First-principles data

ScHfRuCo in F-43m
functional: r2SCAN+rVV10
density of states within about 0.2 eV of the Fermi energy: 0.353 states/eV per atom
average Fermi velocity: 3.840 10⁵ m/s

Au<sub>3</sub>Zn<sub>2</sub>Al in Cmmm, under 10 GPa
functional: r2SCAN+SOC
density of states within about 0.2 eV of the Fermi energy: 0.195 states/eV per atom

Ta<sub>2</sub>Ti<sub>2</sub>CN in Imm2
functional: r²SCAN
density of states within about 0.2 eV of the Fermi energy: 0.461 states/eV per atom
directionally averaged bare plasma frequency: 3.220 eV
direction-averaged ρλ: 17.69 10⁻¹⁶ Ω m²

WGe in P2<sub>1</sub>3, -4.5% axial strain in the [111] direction
functional: HSEsol
density of states within about 0.2 eV of the Fermi energy: 0.465 states/eV per atom
strain energy: 35.54 meV per atom
axial stress under uniaxial loading (tensile positive): -17.14 GPa